{"formula": "gas-phase MoO2Cl2 + Ga(CH3)3 ligand-exchange product complex before dissociation into MoO2(CH3)Cl and Ga(CH3)2Cl", "case": "in the singlet electronic state", "xc": "ωB97X-D3(BJ)", "d(Ga–Cl) for the bond formed by the reaction [Å]": 2.32, "Mayer bond order of the new Ga–Cl bond made by the reaction": 0.55}